DFT results

Q: What does DFT (r2SCAN) give for YMg4In2 (P42/mnm)?
A: The mean atoms-in-molecules (AIM) basin volume for Y is 20.5 Å³, the mean atoms-in-molecules (AIM) basin volume for Mg is 10.7 Å³ and the mean atoms-in-molecules (AIM) basin volume for In is 52.5 Å³.

Q: What does r2SCAN+U+rVV10 give for KCuCrCl6 (C2)?
A: The mean atoms-in-molecules (AIM) basin volume for K is 21.5 Å³, the mean atoms-in-molecules (AIM) basin volume for Cu is 10.5 Å³, the mean atoms-in-molecules (AIM) basin volume for Cr is 9.1 Å³ and the mean atoms-in-molecules (AIM) basin volume for Cl is 29.8 Å³.

Task: estimate the DFT (r2SCAN) result for Hf3Ga4 (Cmcm).
Answer: mean atoms-in-molecules (AIM) basin volume for Hf 16.1 Å³ and mean atoms-in-molecules (AIM) basin volume for Ga 19.2 Å³

Task: estimate the r2SCAN+U result for CaNiGe2O6 (C2/c).
Answer: mean atoms-in-molecules (AIM) basin volume for Ca 11.7 Å³, mean atoms-in-molecules (AIM) basin volume for Ni 8.9 Å³, mean atoms-in-molecules (AIM) basin volume for Ge 7.8 Å³ and mean atoms-in-molecules (AIM) basin volume for O 13.6 Å³

Q: What does DFT (r2SCAN) give for YbCu (Pnma)?
A: The mean atoms-in-molecules (AIM) basin volume for Yb is 19.0 Å³ and the mean atoms-in-molecules (AIM) basin volume for Cu is 24.0 Å³.

Task: estimate the DFT (r2SCAN) result for SrPd4P2 (P42/mnm).
Answer: mean atoms-in-molecules (AIM) basin volume for Sr 16.8 Å³, mean atoms-in-molecules (AIM) basin volume for Pd 16.8 Å³ and mean atoms-in-molecules (AIM) basin volume for P 16.7 Å³

Task: estimate the DFT (r2SCAN) result for Au2Bi (Fd-3m).
Answer: mean atoms-in-molecules (AIM) basin volume for Au 20.1 Å³ and mean atoms-in-molecules (AIM) basin volume for Bi 24.3 Å³

Q: What does r2SCAN+U give for CaMoF5 (P21/c)?
A: The mean atoms-in-molecules (AIM) basin volume for Ca is 12.0 Å³, the mean atoms-in-molecules (AIM) basin volume for Mo is 13.2 Å³ and the mean atoms-in-molecules (AIM) basin volume for F is 16.4 Å³.

Task: estimate the r2SCAN+U result for Sr2FeReO6 (C2/m).
Answer: mean atoms-in-molecules (AIM) basin volume for Sr 15.8 Å³, mean atoms-in-molecules (AIM) basin volume for Fe 8.6 Å³, mean atoms-in-molecules (AIM) basin volume for Re 9.2 Å³ and mean atoms-in-molecules (AIM) basin volume for O 12.5 Å³

Task: estimate the DFT (r2SCAN) result for Ta4W3Mn (P4/mmm).
Answer: mean atoms-in-molecules (AIM) basin volume for Ta 14.8 Å³, mean atoms-in-molecules (AIM) basin volume for W 18.7 Å³ and mean atoms-in-molecules (AIM) basin volume for Mn 14.5 Å³

Q: What does DFT (r2SCAN) give for Ni4Rh2Pt3 (C2/m)?
A: The mean atoms-in-molecules (AIM) basin volume for Ni is 10.4 Å³, the mean atoms-in-molecules (AIM) basin volume for Rh is 13.7 Å³ and the mean atoms-in-molecules (AIM) basin volume for Pt is 16.4 Å³.

Q: What does DFT (r2SCAN) give for BaNiAuP (P4/nmm)?
A: The mean atoms-in-molecules (AIM) basin volume for Ba is 26.2 Å³, the mean atoms-in-molecules (AIM) basin volume for Ni is 12.1 Å³, the mean atoms-in-molecules (AIM) basin volume for Au is 26.5 Å³ and the mean atoms-in-molecules (AIM) basin volume for P is 22.0 Å³.